Simulation summary

DFT (LDA) gives a (11-20)-oriented surface of NiAs-type platinum monobismuthide (P6_3/mmc, hexagonal) (6.5 Å film) a density of states within about 0.2 eV of the Fermi energy of 0.546 states/eV per atom. DFT (LDA) predicts that orthorhombic TiGeSi (Fdd2, orthorhombic) has a density of states within about 0.2 eV of the Fermi energy of 0.367 states/eV per atom. DFT (LDA) gives a (110) film of CoSi2 (about 8 Å thick) a density of states within about 0.2 eV of the Fermi energy of 0.663 states/eV per atom. DFT-PBEsol predicts that a (110)-oriented surface of tetragonal TiHfN2 (P4/mmm, tetragonal) (4.4 Å film) has a density of states within about 0.2 eV of the Fermi energy of 0.535 states/eV per atom. rev-vdW-DF2 predicts that a (110)-oriented surface of fluorite-type CuAl2 (Fm-3m, cubic) (8.1 Å film) has a density of states within about 0.2 eV of the Fermi energy of 0.482 states/eV per atom. DFT-PBEsol predicts that LaGa2 (Imma) has a density of states within about 0.2 eV of the Fermi energy of 0.595 states/eV per atom. DFT-PBEsol gives a (11-20)-oriented surface of hexagonal Ti2Hf (P-6m2, hexagonal) (11.6 Å film) a density of states within about 0.2 eV of the Fermi energy of 1.442 states/eV per atom. DFT-PBE predicts that a (11-20)-oriented surface of rhombohedral TiHfC2 (R-3m, rhombohedral) (9.6 Å film) has a density of states within about 0.2 eV of the Fermi energy of 0.340 states/eV per atom.